Simulation summary

- GeO8SiSnZr (space group No. 2): DFT (PBE) hole effective mass (harmonic mean over directions) 1.811 m₀
- GePt2SiTi2 (space group No. 160): DFT (r2SCAN) hole effective mass (harmonic mean over directions) 0.654 m₀
- ordered SnS1.5Se0.5 (space group No. 6): PBE+D3(BJ) (remark: doubtful) hole effective mass (harmonic mean over directions) 0.734 m₀
- I3S2SbSn2 (space group No. 36): DFT (LDA) hole effective mass (harmonic mean over directions) 0.784 m₀
- Al4AsP2Sb (space group No. 8): DFT (PBE) hole effective mass (harmonic mean over directions) 0.255 m₀, VRH shear modulus G 39.31 GPa, Young's modulus (Voigt–Reuss–Hill average) 98.84 GPa, Hill-averaged Poisson ratio 0.257, hardness (Vickers, empirical estimate) 5.936 GPa
- O8Sn3V2 (space group No. 5), 2D slab, 3 layers: rev-vdW-DF2 hole effective mass (harmonic mean over directions) 1.246 m₀
- Al4CdSe8Zn (space group No. 5): DFT (r2SCAN) (remark: doubtful) hole effective mass (harmonic mean over directions) 0.582 m₀
- ordered SnS1.4Se0.6 (space group No. 8): PBE+D3(BJ) hole effective mass (harmonic mean over directions) 0.515 m₀